{"formula": "BaO3Ti", "sg": "Amm2", "case": "v_O^{0} (next to 1 Ti), 30-atom cell", "xc": "DFT (PBE)", "remark": "doubtful: the moment doesn't fit the electron count, so bands are partly filled on this k-mesh", "total magnetic moment per cell [Bohr magnetons]": 1.231, "maximum spin magnetic moment on a single atom [Bohr magnetons]": 0.117}
{"formula": "Li2NbO6Ta", "sg": "R3", "case": "v_Ta^{0}, 40-atom cell", "xc": "DFT (PBEsol)", "theoretical largest energy gap near the Fermi level [eV]": 2.189, "theoretical energy gap between occupied and unoccupied states [eV]": 0.000}
{"formula": "CoCuSi2", "case": "(010) surface slab, about 11 Å thick (on the ordered crystal's own axes), with Au for the outermost Cu", "xc": "DFT (PBE)", "work function φ [eV]": 4.32}
{"formula": "ferroelectric orthorhombic HfO2", "case": "(100)-oriented surface, 5.2 Å film", "xc": "HSE06@PBE", "E_vac − E_VBM [eV]": 8.65}
{"formula": "Fe3Mn", "sg": "Cmmm", "xc": "optB88-vdW", "cell volume per atom [Å³/atom]": 11.2}
{"formula": "MgO2Zn", "sg": "P4/mmm", "case": "In_Zn, 10% In", "xc": "DFT (PBEsol)", "theoretical largest energy gap near the Fermi level [eV]": 1.110, "theoretical energy gap between occupied and unoccupied states [eV]": 0.000, "experiment": "Mg0.5Zn0.5O (alloy): band gap 4.5 eV (film)"}
{"formula": "arsenopyrite (AsFeS)", "case": "(010)-oriented surface, 14.0 Å film", "xc": "r²SCAN+rVV10", "remark": "doubtful", "electron affinity [eV]": 4.74}
{"formula": "AlGa2P2Sb", "sg": "Imm2", "case": "v_P^{0} (next to 4 Ga), under -2.25% of biaxial strain in the (001) plane ({001} on the underlying tetragonal axes), 30-atom cell", "xc": "DFT (PBEsol)", "average outward movement of the atoms coordinating the defect site [Å]": -0.390, "maximum host-atom displacement [Å]": 0.748}
{"formula": "HfN3TiZr", "sg": "P3m1", "case": "v_Ti^{0}, 24-atom cell, from the pure elements", "xc": "DFT (r2SCAN)", "ΔEf [eV]": 2.89}
{"formula": "epsilon-Au3In", "case": "(100)-oriented surface, 7.1 Å film", "xc": "DFT (PBE)", "D(E) averaged from about 0.2 eV below to about 0.2 eV above EF [states/eV per atom]": 0.435}
{"formula": "Ni2S2Tl", "case": "(101) surface slab, about 7 Å thick, with Te for the outermost S", "xc": "DFT-LDA", "work function φ [eV]": 4.58}
{"formula": "CaGe2", "sg": "P63mc", "case": "(11-20) surface, 6.0 Å film", "xc": "DFT (PBEsol)", "work function φ [eV]": 3.58}